alpha-Al₂O₃, nearest-neighbor C_{Al}–Ca_{Al} pair, charge +1, spin 1/2, about C1 symmetry, nucleus: Al with 6 O at 1.80 to 2.00 Å, 1.8 Å from the atom with the most spin | PBEsol on HSE06 geometries (remark: a lower, rearranged state exists; the isotropic part lacks core polarization) | isotropic ²⁷Al HFCC -16.2 MHz | ²⁷Al dipolar hyperfine coupling b (A∥ = a_iso + 2b) 1.13 MHz
reaction Ti(CH2)(CH3)Cp2* → Ti(CH3)Cp2* + CH2* on Si/Ti-terminated Ti5Si3(0001) | optB88-vdW//rev-vdW-DF2 (remark: this method puts whole depositions too far uphill; a bond is so stretched that an adsorbate may be little more than its pieces; the program warned about an electronic state; an adsorbate's ring lies on the surface, and has nearly left its metal) | energy of reaction with all species adsorbed separately -1.75 eV
amorphous In-Zn-O with In:Zn = 2:1, O atom (bonded to 4 In; 2.57 Å from the defect) at an O vacancy holding two H (charge 0; as two H on metals; the missing O was bonded to 4 In; nearest metals In at 1.9 Å, In at 2.1 Å, In at 2.4 Å, In at 2.6 Å and In at 3.4 Å) | r2SCAN meta-GGA (remark: such values missed their lab check; a learned potential made the glass) | electric quadrupole coupling constant C_Q of the O-17 nucleus 1.85 MHz | EFG asymmetry parameter η 0.24
interstitial H near the interface of HfO2 on Ge(001), 0.5 Å into the Ge from interface 2, the lower (001) face of Ge against HfO2, bonded to 1 O at charge +1, bonded to 1 O at charge -1, Fermi level at the VBM of Ge, against H2 molecules | HISS (remark: one site in one model; not checked against measurements) | E_form(q = 0) 1.93 eV